Calculated properties

Crystal; Space group; Theory; Result; experiment
cubic magnesium peroxide; -; r2SCAN+rVV10; "theoretical density 3.34 g cm⁻³; energy relative to the most stable decomposition products 109 meV atom⁻¹; cohesive energy of the solid 4.44 eV/atom"; density 3.3 g/cm³, cohesive energy 303.6 kcal/mol (single crystal, atomization enthalpy at 298.15 K)
double perovskite Ba2YSbO6; Fm-3m; r2SCAN+rVV10; "theoretical density 6.50 g cm⁻³; cohesive energy of the solid 5.90 eV/atom"; -
Sc2TiPt3; Cmmm; DFT (r2SCAN); "theoretical density 11.58 g cm⁻³; cohesive energy of the solid 6.11 eV/atom; density of states at the Fermi level 0.625 per eV per atom"; -
LiY3SiSe6S; P63; r2SCAN+rVV10; "theoretical density 5.04 g cm⁻³; energy relative to the most stable decomposition products 4 meV atom⁻¹; cohesive energy of the solid 4.96 eV/atom"; -
CsLi2PbCl5; P4/mmm; r2SCAN+rVV10; "theoretical density 3.96 g cm⁻³; energy relative to the most stable decomposition products 8 meV atom⁻¹; cohesive energy of the solid 3.48 eV/atom"; -
Pt4ZnAlSi; P4/mmm; DFT (r2SCAN); "theoretical density 14.49 g cm⁻³; energy relative to the most stable decomposition products 36 meV atom⁻¹; cohesive energy of the solid 5.43 eV/atom; density of states at the Fermi level 0.20 per eV per atom"; -
Li6BeO4; Cmcm; DFT (r2SCAN); "theoretical density 2.20 g cm⁻³; energy relative to the most stable decomposition products 25 meV atom⁻¹; cohesive energy of the solid 4.38 eV/atom"; -
AgNbO3; R-3; DFT (r2SCAN); "theoretical density 6.12 g cm⁻³; cohesive energy of the solid 5.65 eV/atom"; AgNbO3 (phase not stated): density 6.8 g/cm³ (theoretical (X-ray) density)
KClO3 (potassium chlorate); Pnma; DFT (r2SCAN); "theoretical density 2.39 g cm⁻³; energy relative to the most stable decomposition products 105 meV atom⁻¹; cohesive energy of the solid 2.94 eV/atom"; KClO3 (P21/m): density 2.34 g/cm³ (290 K)
Ac4Bi3Po; R-3m; r2SCAN+rVV10; "theoretical density 8.98 g cm⁻³; energy relative to the most stable decomposition products 10 meV atom⁻¹; cohesive energy of the solid 4.53 eV/atom; density of states at the Fermi level 0.29 per eV per atom"; -
NaTiO(BO3); Pnma; DFT (r2SCAN); "theoretical density 3.12 g cm⁻³; cohesive energy of the solid 6.06 eV/atom"; -
LiYI3; P6_322; r2SCAN+rVV10; "theoretical density 4.74 g cm⁻³; energy relative to the most stable decomposition products 77 meV atom⁻¹; cohesive energy of the solid 3.43 eV/atom; density of states at the Fermi level 0.34 per eV per atom"; -
CsZnPO4 (cesium zinc phosphate); Pnma; r2SCAN+rVV10; "theoretical density 4.26 g cm⁻³; energy relative to the most stable decomposition products 15 meV atom⁻¹; cohesive energy of the solid 4.83 eV/atom"; -
Cs3Ag3As2; R-3m; DFT (PBEsol); theoretical density 5.71 g cm⁻³; -
CaBeSi; P-6m2; r2SCAN+rVV10; "theoretical density 2.25 g cm⁻³; energy relative to the most stable decomposition products 52 meV atom⁻¹; cohesive energy of the solid 4.02 eV/atom; density of states at the Fermi level 0.35 per eV per atom"; -
MgBi; P4/nmm; DFT (r2SCAN); "theoretical density 7.17 g cm⁻³; energy relative to the most stable decomposition products 197 meV atom⁻¹; cohesive energy of the solid 2.07 eV/atom; density of states at the Fermi level 0.51 per eV per atom"; -
Li2HgCl4; I-42m; r2SCAN+rVV10; "theoretical density 3.58 g cm⁻³; cohesive energy of the solid 2.84 eV/atom"; -
NaCuZrS3; Cmcm; DFT (r2SCAN); "theoretical density 3.87 g cm⁻³; cohesive energy of the solid 4.67 eV/atom"; -
ScAuAl; P-62m; DFT (r2SCAN); "theoretical density 8.10 g cm⁻³; energy relative to the most stable decomposition products -94 meV atom⁻¹; cohesive energy of the solid 4.49 eV/atom; density of states at the Fermi level 0.31 per eV per atom"; -
AuSbSe; Cm; r2SCAN+D4; "theoretical density 9.34 g cm⁻³; density of states at the Fermi level 0.26 per eV per atom"; -
α-tin tungstate; -; r2SCAN+rVV10; "theoretical density 7.49 g cm⁻³; energy relative to the most stable decomposition products 4 meV atom⁻¹; cohesive energy of the solid 5.94 eV/atom"; -
SiB4S4; I-4; r2SCAN+rVV10; "theoretical density 2.79 g cm⁻³; cohesive energy of the solid 5.03 eV/atom"; -
HfSe; P63/mmc; DFT (PBE); "theoretical density 11.00 g cm⁻³; energy relative to the most stable decomposition products 97 meV atom⁻¹; cohesive energy of the solid 5.58 eV/atom; density of states at the Fermi level 0.30 per eV per atom"; -
BaY2Si3O10; P21/m; DFT (r2SCAN); "theoretical density 4.27 g cm⁻³; energy relative to the most stable decomposition products -9 meV atom⁻¹; cohesive energy of the solid 6.73 eV/atom"; -